| Formula | Symmetry | System | Method | Remark | Result |
|---|---|---|---|---|---|
| titanium aluminide | No. 123 | L10 structure, in biaxial tension in (001), equal strains in the plane, free along its normal | r2SCAN | run without spin, though a magnetic state lies lower at the highest stress; past the first instability in r2SCAN | strain energy (at 8% biaxial strain) 88.2 meV/atom; strain energy (at 9% biaxial strain) 105.9 meV/atom; strain energy (at 10% biaxial strain) 121.8 meV/atom |
| amorphous oxide of Ga and Zn in the atomic ratio 1:2 | - | O atom (bonded to 1 Ga and 2 Zn; 2.85 Å from the defect) at an O vacancy holding one H (charge -1; as H on metal; the missing O was bonded to 1 Ga and 3 Zn; nearest metals Ga at 1.8 Å, Zn at 2.1 Å, Zn at 2.2 Å, Zn at 2.8 Å and Zn at 3.2 Å) | r2SCAN | not checked against measurements; a learned potential made the glass; metals trap two of the electrons, and in HSE06 such forms are almost never as stable as charge +1; without the cell's charged background, about 0.2 eV higher per unit of positive charge; with the core hole its sign may differ | initial-state O 1s binding-energy shift (relative to its element's mean in the defect-free film) -0.13 eV; initial-state O 1s binding-energy shift (relative to the same atom without the defect) 0.20 eV |